When a sheet of Bi2Sb2Se3Te3 (Pm, #6) (2 layers) is calculated with PBEsol+D3 (remark: doubtful), the CBM depth below vacuum is 5.10 eV. When a (110) slab of zinc-blende aluminum phosphide (F-43m, #216) (5.8 Å film) is calculated with HSE06@PBE, the VBM depth below vacuum is 6.06 eV. When Mg2AuCd (Fm-3m, #225) is calculated with MACE-MPA-0 (machine-learned potential), the lowest optical phonon frequency at Γ (imaginary shown as negative) is 59.93 cm-1. When a (110) slab of B1 lithium chloride (14.6 Å film) is calculated with RPBE, the VBM depth below vacuum is 6.77 eV. When HfZr2NbTi4Si8 (Pmm2, #25) is calculated with DFT-PBE, the mean interatomic distance between hafnium and its 12 nearest neighbouring atoms is 2.914 Å. When a (110) slab of cristobalite-like germanium diselenide (I-42d, #122) (8.2 Å film) is calculated with DFT-PBEsol, the VBM depth below vacuum is 6.04 eV. We ran DFT-PBE on a (0001) film of tantalum disilicide (about 9 Å thick, with Al for the outermost Si) and found that its work function φ is 4.27 eV. When a substitutional phosphorus impurity at the tellurium site (P_Te) (site 5 of 5) in In3GaGeTe5 (C2, #5) (1 in 15) is calculated with DFT-r2SCAN, the density of states within about 0.4 eV of the Fermi energy is 0.365 states/eV per atom. We ran DFT-PBEsol on the (001) surface of ZnBi (Pbca) (8.3 Å film) and found that its CBM depth below vacuum is 4.00 eV. We ran PBE0@PBE on a (11-20) slab of MgZnTe2 (P3m1, #156) (13.4 Å film) and found that its computed minimum direct band gap is 3.341 eV. When AgAl (Pmmn, #59) (under -1.2% of biaxial strain in the (010) plane) is calculated with RPBE, the density of states within about 0.4 eV of the Fermi energy is 0.274 states/eV per atom. When a (100) slab of CaZn2Si2 (Imm2, #44) (8.2 Å film) is calculated with SevenNet-0 (machine-learned potential), the surface formation energy is 0.53 J m-2.